{"formula": "ordered Ba0.2Sr0.8Te", "sg": "C2/m", "xc": "r²SCAN", "formation energy [eV atom⁻¹]": -2.1}
{"formula": "Nb2S5", "sg": "C2/c", "xc": "GGA-PBEsol", "formation energy [eV atom⁻¹]": -0.8}
{"formula": "BCT-zinc(II) oxide", "experimental value": "ZnO (wurtzite, P63mc): band gap = 3.37 eV", "xc": "GW (G₀W₀@PBEsol)", "theoretical lowest direct bandgap [eV]": 2.179}
{"formula": "CuNiSb2", "sg": "P-3m1", "case": "+2% biaxial strain in the (11-20) plane", "xc": "SCAN+rVV10", "mean density of states in a window of roughly ±0.2 eV centred on EF [states/eV per atom]": 0.357, "average Fermi velocity [10⁵ m/s]": 7.689, "strain energy [meV/atom]": 6.212, "average in-plane stress (tensile positive) [GPa]": 2.967}
{"formula": "Cs2Mg2PSb", "sg": "P4mm", "xc": "GW (G₀W₀@r2SCAN)", "theoretical VBM–CBM gap [eV]": 2.0}
{"formula": "K2InBiI5Br", "sg": "P1", "xc": "GGA-PBEsol", "longitudinal wave velocity of the polycrystalline aggregate [km/s]": 2.140, "isotropic aggregate VS [km/s]": 0.998, "elastic Debye temperature θD [K]": 94.87}
{"formula": "GaLiSe4Si", "sg": "I-4", "xc": "PET-OMAD-S (machine-learned potential)", "formation energy [eV atom⁻¹]": -0.7}
{"formula": "α-Ga2O3", "sg": "R-3c", "case": "+4.5% uniaxial strain along [1-100]", "xc": "GFN1-xTB (tight binding)", "strain energy [meV/atom]": 4.968, "uniaxial stress (tension positive) [GPa]": 2.810}
{"formula": "C3Ta2Zr", "sg": "Immm", "xc": "SG4", "average volume per atom [Å³ per atom]": 11}
{"formula": "Ir7Zn", "sg": "Fm-3m", "xc": "r²SCAN", "average volume per atom [Å³ per atom]": 14}
{"formula": "Au2Cu2ScSn", "sg": "Imm2", "xc": "optB88-vdW", "remark": "doubtful: the cell and its end members may not have kept one structure", "energy of mixing ΔE_mix (reference states: ScCu4Sn and ScAu4Sn, both in space group F-43m) [meV/atom]": -39.42}
{"formula": "LuNOZn", "sg": "Pmma", "xc": "HSE06", "theoretical VBM–CBM gap [eV]": 2.2}